Calculated properties

r²SCAN run on CuTi₂Se₄ [Fd3̄m, cubic] finished: asymmetry parameter η of the Se EFG tensor = 0.00
r²SCAN run on Sc4RuGa3 [Pmm2] finished: ε2^inter(0.5 eV) = 93, ε2^inter(0.75 eV) = 47, ε2^inter(1 eV) = 30, ε2^inter(1.25 eV) = 22, ε2^inter(1.5 eV) = 25, ε2^inter(2 eV) = 17
r2SCAN+rVV10 run on Sr₂AuBi₂ [C2/m, monoclinic] finished: 11 component of the elastic stiffness tensor in Voigt notation = 71.8 GPa, 12 component of the elastic stiffness tensor in Voigt notation = 27.9 GPa, 13 component of the elastic stiffness tensor in Voigt notation = 25.2 GPa, 22 component of the elastic stiffness tensor in Voigt notation = 78.8 GPa, 23 component of the elastic stiffness tensor in Voigt notation = 29.3 GPa, 33 component of the elastic stiffness tensor in Voigt notation = 57.5 GPa
r2SCAN+U run on Np₂O₂BrCl [P4mm, tetragonal] finished: μ0M = 0.79 T
r²SCAN run on Ba₂Pt₆GaSn [C2/m, monoclinic] finished: main component Vzz of the EFG tensor at Ba = 2.75 ×10²¹ V/m², asymmetry parameter η of the Ba EFG tensor = 0.36, magnitude of CQ(Ba) = 15.7 MHz, position of the highest-frequency peak in the barium NQR spectrum = 8.02 MHz, main component Vzz of the EFG tensor at Ga = -10.9 ×10²¹ V/m², asymmetry parameter η of the Ga EFG tensor = 0.04
r²SCAN run on AgInHfS₄ [Imma, orthorhombic] finished: formation energy relative to the convex hull = 17 meV atom⁻¹, E_coh = 4.44 eV/atom, ρ = 5.59 g/cc, formation enthalpy with spin-orbit coupling = -1.083 eV/atom
r2SCAN+U run on Sr2CoScO5 [P21] finished: 46 component of the elastic stiffness tensor in Voigt notation = -2.1 GPa
r2SCAN + spin-orbit coupling run on RbThReN4 [P21/m] finished: SOC-induced valence-band spin splitting = 0.00 meV, VB spin-splitting coefficient α = 0.00 eV Å, conduction-band spin splitting = 0.00 meV, coefficient α of the linear-in-k spin splitting in the conduction band = 0.00 eV Å